First-principles data

| Formula | System | Theory | Remark | Result |
|---|---|---|---|---|
| 2H-WSe2 (space group P63/mmc) with Ti replacing 4.17% of the W atoms (6.7×10²⁰ cm⁻³) | layered bulk, neutral dopants in a periodic supercell, undoped r2SCAN+rVV10 lattice parameters, without SOC | LAK on r2SCAN+rVV10 geometries | not checked against measurements; its carriers are neither clearly free nor bound | change in CBM energy due to doping, with the host atom cores as reference 0.055 eV; spectral weight PKm(k) of the conduction band edge state 97 %; projection of the CBM state onto Ti 1.0 %; CB edge exchange splitting (minority spin minus majority spin) 0.036 eV |
| diamond (Fd-3m) with In on 1.56% of the C sites (2.8×10²¹ cm⁻³) | periodic array of neutral dopants, at the undoped r2SCAN lattice, no spin-orbit coupling | TASK on r2SCAN geometries | not checked against measurements; its carriers are neither clearly free nor bound | change in CBM energy due to doping, with the host atom cores as reference 0.060 eV; spectral weight PKm(k) of the conduction band edge state 88 %; projection of the CBM state onto In 3.1 %; CB edge exchange splitting (minority spin minus majority spin) 0.024 eV |
| 2H-MoS2 (P63/mmc) with Ge on 2.08% of the S sites (7.7×10²⁰ cm⁻³) | bulk layered crystal, periodic array of neutral dopants, at the undoped r2SCAN+rVV10 lattice, no spin-orbit coupling | TASK on r2SCAN+rVV10 geometries | not checked against measurements | change in CBM energy due to doping, with the host atom cores as reference -0.002 eV; spectral weight PKm(k) of the conduction band edge state 93 %; projection of the CBM state onto Ge 0.2 % |
| γ-InSe (R3m) with 2 at.% of the Se sublattice occupied by N (3.4×10^20 cm^-3) | 3D bulk layered phase, charge-neutral ordered dopants, site bonded to 3 In, lower half of its layer along z, undoped r2SCAN+rVV10 cell, 3m dopant site, no spin-orbit | r2SCAN on r2SCAN+rVV10 geometries | not checked against measurements; another form is close in energy, and other methods may prefer it; its carriers are neither clearly free nor bound | change in CBM energy due to doping, with the host atom cores as reference -0.036 eV; spectral weight PKm(k) of the conduction band edge state 98 %; projection of the CBM state onto N 0.8 %; CB edge exchange splitting (minority spin minus majority spin) 0.016 eV |
| 2H-MoSe2 (space group P63/mmc) with Zr replacing 4.17% of the Mo atoms (6.7×10²⁰ cm⁻³) | layered bulk, neutral dopants in a periodic supercell, undoped r2SCAN+rVV10 lattice parameters, without SOC | HSE06 on r2SCAN+rVV10 geometries | not checked against measurements; its carriers are neither clearly free nor bound | change in CBM energy due to doping, with the host atom cores as reference 0.043 eV; spectral weight PKm(k) of the conduction band edge state 96 %; projection of the CBM state onto Zr 0.3 % |
| AlN (P63mc) with P on 2.78% of the N sites (1.3×10²¹ cm⁻³) | periodic array of neutral dopants, at the undoped r2SCAN lattice, no spin-orbit coupling | LAK on r2SCAN geometries | not checked against measurements | change in CBM energy due to doping, with the host atom cores as reference -0.003 eV; spectral weight PKm(k) of the conduction band edge state 91 %; projection of the CBM state onto P 0.7 % |
| As-doped HfS2 (P3̅m1), 5.56% As_S, 1.7×10²¹ cm⁻³ | layered bulk, neutral dopants in a periodic supercell, undoped r2SCAN+rVV10 lattice parameters, without SOC | r2SCAN on r2SCAN+rVV10 geometries | not checked against measurements; its carriers are neither clearly free nor bound | change in CBM energy due to doping, with the host atom cores as reference 0.053 eV; spectral weight PKm(k) of the conduction band edge state 99 %; projection of the CBM state onto As 1.3 % |
| In2O3 (Ia-3) with P on 6.25% of the In sites (1.9×10²¹ cm⁻³) | periodic array of neutral dopants, site beside 6 O, at the undoped r2SCAN lattice, site symmetry 2, no spin-orbit coupling | LAK on r2SCAN geometries | not checked against measurements; the host is distorted throughout the cell | change in CBM energy due to doping, with the host atom cores as reference -0.241 eV; spectral weight PKm(k) of the conduction band edge state 84 %; projection of the CBM state onto P 1.2 % |